Compound; Space group; Case; Functional; V/N [Å³ per atom]
HfTi3O8; C2/m; +0.75% uniaxial strain along [001]; PET-OMat-S+D3(BJ) (machine-learned potential); 11.0